Calculated properties

| crystal | space group | system | theory | remark | result |
|---|---|---|---|---|---|
| PrNiGe2 | Cmcm, No. 63 | - | GGA-PBEsol | doubtful | near-Fermi-level density of states (DOS, window half-width ≈ 0.2 eV) 2.915 states/eV per atom |
| LiBiF4 | I41/a, No. 88 | sulfur atom occupying a fluorine lattice site, 1 out of 16 | DD-r2SCANH | doubtful | calculated max. energy gap near EF 4.134 eV |
| LaPd2GeSb | P4/nmm, No. 129 | - | GGA-PBEsol | - | near-Fermi-level density of states (DOS, window half-width ≈ 0.2 eV) 0.403 states/eV per atom; Voigt–Reuss–Hill shear modulus 36.66 GPa; Hill Young's modulus EH 99.49 GPa; C11 170.3 GPa; C12 77.27 GPa; C13 96.12 GPa |
| NbW5Mo4 | P4/mmm, No. 123 | - | MACE-MPA-0 (machine-learned potential) | without LO-TO splitting | maximum zone-center phonon frequency (no LO-TO splitting) 263 cm^-1 |
| Cs4RuO4 | I4/m, No. 87 | (100) slab, thickness t = 12.8 Å | HISS | not the ground state | electron affinity χ 0.89 eV |
| MnZn2WO6 | R3, No. 146 | bismuth atom occupying a manganese lattice site, 1 out of 4 | PBEsol+DMFT | not the ground state | largest paramagnetic-state d-shell local moment at long times 4.803 μB; maximum short-time (τ = 0) d-shell moment 4.824 μB |
| LaCoPO | P4/nmm | (100) surface, 7.8 Å film | DFT-LDA | - | magnetic moment per atom 0.00 Bohr magnetons per atom |
| Ta12Cr | R-3m, No. 166 | - | PET-MAD-S 1.6 (machine-learned potential) | - | volume per atom 18.0 Å3/atom |
| PdTe2 | Pa-3 | Bi substituting for Te, 1 in 16 | GGA-PBEsol | doubtful: it includes the strain energy of another functional's geometry | ΔE_sub 0.05 eV |
| VIr2Te6 | C2/m, No. 12 | - | r²SCAN | - | mean separation ⟨d⟩ between tellurium and its 3 closest neighbors 2.687 Å |
| Zr6N5O | C2/m | - | r²SCAN | - | volume per atom 12.1 Å3/atom |
| MgZnSe2 | Pmn21 | - | GGA-PBEsol | - | frequency of the lowest Γ-point optical mode (negative values denote imaginary frequencies) 57.50 cm^-1 |
| HfTa4Nb2C7 | C2/m, No. 12 | neutral tantalum-site vacancy (site 2 of 2), 28-atom supercell | GGA-PBEsol | - | near-Fermi-level density of states (DOS, window half-width ≈ 0.4 eV) 0.269 states/eV per atom |
| VN | I41md, No. 109 | (110) slab, thickness t = 5.6 Å | GGA-PBEsol | - | surface energy 3.48 J m⁻² |
| VMnRuCo | F-43m, No. 216 | tungsten atom occupying a manganese lattice site, 1 out of 8 | GGA-PBEsol | - | ΔE_sub 0.48 eV |
| YNiSiN | - | (100) thin film, thickness ≈ 7 Å, indices referred to the ordered cell, Cu substituted for the outermost Ni | DFT-LDA | doubtful | work function φ 3.58 eV |